First-principles data

According to r2SCAN, Os2N in P63/mmc has a formation energy per atom of 0.7 eV/atom.
According to r2SCAN, MnFe3Co4 in Im-3m has a net magnetization of 2.4 μ_B/atom.
At the HSE06 level, Y2BaS4 in Pnma shows a theoretical minimum direct energy gap of 2.69 eV.
At the PBEsol, with HSE06's band energies level, chalcopyrite CuBS2 (carriers: holes) shows a hole mobility μ_h along the most favorable axis, calculated with full matrix elements of 420 cm²/Vs, an in-plane hole mobility (ab plane of a tetragonal, trigonal or hexagonal crystal) of 310 cm²/Vs, a c-axis hole mobility (tetragonal, trigonal or hexagonal crystal) of 420 cm²/Vs, a hole weighted mobility μ_w (mobility × DOS mass^(3/2)) of 240 cm²/Vs, a momentum relaxation time τ_m for holes of 170 fs and an absolute value of the Seebeck coefficient S at p = 10¹⁸ cm⁻³ (p-type, same model) of 420 μV/K.
At the r2SCAN level, Cd2HgAu in I4/mmm shows a formation energy per atom of -0.1 eV/atom.
According to r2SCAN, cadmium tin diphosphide chalcopyrite has an average volume per atom of 26 Å³/atom.
According to r2SCAN+rVV10, La5Sn3O in I4/mcm has a shear modulus G of 32 GPa and a modulus of elasticity of 78 GPa.
At the perturbation theory (r2SCAN) level, WYBaRbO6 in P42/mmc shows an electronic relative permittivity ε_el provided to AMSET of 4.3.
At the strained cells' stresses (r2SCAN+rVV10) level, Cu3ThLaBaSb4 in Cc (temperature: 300, bands: hse06, carriers: holes, doping: 19) shows a longitudinal elastic stiffness given to AMSET of 135 GPa.
At the r2SCAN level, Au2CdSiS4 in P-4 shows a shear modulus G of 5 GPa and a modulus of elasticity of 12 GPa.
According to r2SCAN with the gap of G0W0@r2SCAN, with independent particles, romarchite (tin(II) oxide) (gap: G0W0, wavelength: 248, period: 100, width: 30, height: 150) has an optical constant n of the film at a wavelength of 248 nm of 2.59 and a k_film(248 nm) of 1.59.
At the HSE06 level, Co5V2Ti3Li3Ge5 in Imm2 shows a theoretical minimum direct energy gap of 1.62 eV.
At the r2SCAN+rVV10 level, half-Heusler RuZrTe shows a shear modulus G of 68 GPa and a modulus of elasticity of 178 GPa.
According to r2SCAN, from the optical spectrum, Sc2Y2BaLi2Te6 in R-3m has a conduction-electron plasma energy of 2.43 eV.
At the r2SCAN+rVV10 level, BiLa2O2 in Cmcm shows an average volume per atom of 23 Å³/atom.
According to HSE06, pyrite-type MgTe2 in Pa-3 has a theoretical minimum direct energy gap of 1.89 eV.